Ca2RhB (R3m) | r²SCAN+rVV10 | monolayer strain on release from the crystal 1.7 % | d_interlayer (bulk) 7.65 Å | minimum interlayer atom–atom distance 4.10 Å
Ba8Au3Zn (R-3m) | r²SCAN+rVV10 | monolayer strain on release from the crystal 0.9 % | d_interlayer (bulk) 7.37 Å | minimum interlayer atom–atom distance 4.67 Å
NbHf2Te2 (I4/mmm, tetragonal) | r²SCAN+rVV10 | monolayer strain on release from the crystal 0.0 % | d_interlayer (bulk) 9.03 Å | minimum interlayer atom–atom distance 4.02 Å
Cs2B12Br12 (R-3, rhombohedral) | r²SCAN+rVV10 | monolayer strain on release from the crystal 0.5 % | d_interlayer (bulk) 7.61 Å | minimum interlayer atom–atom distance 3.96 Å
Hf8CaS16 (P-3m1, trigonal) | r²SCAN+rVV10 | monolayer strain on release from the crystal 0.0 % | d_interlayer (bulk) 12.67 Å | minimum interlayer atom–atom distance 3.63 Å
PbBiO2F (P3m1) | r²SCAN+rVV10 | monolayer strain on release from the crystal 0.0 % | d_interlayer (bulk) 6.12 Å | minimum interlayer atom–atom distance 2.94 Å
Zr5P2S4 (R-3m) | r²SCAN+rVV10 | monolayer strain on release from the crystal 0.0 % | d_interlayer (bulk) 18.76 Å | minimum interlayer atom–atom distance 3.59 Å
Cu2LaSr (R3m, rhombohedral) | r²SCAN+rVV10 | monolayer strain on release from the crystal 0.0 % | d_interlayer (bulk) 7.43 Å | minimum interlayer atom–atom distance 4.32 Å
GaGeSe (R-3m, rhombohedral) | r²SCAN+rVV10 | monolayer strain on release from the crystal 0.0 % | d_interlayer (bulk) 11.16 Å | minimum interlayer atom–atom distance 3.95 Å
Zr2AsTe2 (R-3m) | r²SCAN+rVV10 | monolayer strain on release from the crystal 0.0 % | d_interlayer (bulk) 9.93 Å | minimum interlayer atom–atom distance 3.93 Å
Al3Te4 (R-3m, rhombohedral) | r²SCAN+rVV10 | monolayer strain on release from the crystal 0.0 % | d_interlayer (bulk) 13.39 Å | minimum interlayer atom–atom distance 4.19 Å
SrCaN (R3m) | r²SCAN+rVV10 | monolayer strain on release from the crystal 0.4 % | d_interlayer (bulk) 6.68 Å | minimum interlayer atom–atom distance 4.59 Å
V4AgS8 (Pm, monoclinic) | r²SCAN+rVV10 | monolayer strain on release from the crystal 0.0 % | d_interlayer (bulk) 13.01 Å | minimum interlayer atom–atom distance 3.46 Å
V2CS2 (P-3m1, trigonal) | r²SCAN+rVV10 | monolayer strain on release from the crystal 0.0 % | d_interlayer (bulk) 8.41 Å | minimum interlayer atom–atom distance 3.58 Å
cadmium bromide (R-3m, rhombohedral) | r²SCAN+rVV10 | monolayer strain on release from the crystal 0.0 % | d_interlayer (bulk) 6.28 Å | minimum interlayer atom–atom distance 3.90 Å
MoTa2SeS5 (Cm, monoclinic) | r²SCAN+rVV10 | monolayer strain on release from the crystal 0.0 % | d_interlayer (bulk) 6.18 Å | minimum interlayer atom–atom distance 3.50 Å